{"formula": "slab model of the monoclinic HfO2 (111) surface (P21/c, free-standing, 5 cation layers)", "case": "1 added O (peroxo) per side per 49 Å² cell", "xc": "one-shot HSE06 on r²SCAN+rVV10 orbitals and geometries", "remark": "not checked against measurements; the k-mesh can miss a band edge", "mean electron affinity χ of the two faces, referenced to the bulk conduction band minimum [eV]": 2.57}
{"formula": "free-standing Hf0.5Zr0.5O2 slab (parent phase: polar orthorhombic Pca21, orientation: (011), cation layers: 8)", "case": "polarization along the c axis, alternating Hf/Zr layers, OH⁻ added to the positive side and H⁺ to the negative side, 1 of each per 37 Å² surface cell", "xc": "r²SCAN+rVV10", "remark": "not checked against measurements; sensitive to the arrangement of H; the k-mesh can miss a band edge", "EA (bulk band edge, positive polar face) [eV]": 2.82, "electron affinity from the bulk CBM at the negative polar surface [eV]": 1.57}
{"formula": "freestanding (112)-oriented tetragonal ZrO2 (P42/nmc) thin film with a thickness of 10 cation layers", "case": "3.6 x 3.6 x 5.2 Å reference cell for hkl, uncovered surfaces", "xc": "one-shot HSE06 on r²SCAN+rVV10 orbitals and geometries", "remark": "not checked against measurements; the k-mesh can miss a band edge", "mean electron affinity χ of the two faces, referenced to the bulk conduction band minimum [eV]": 1.96}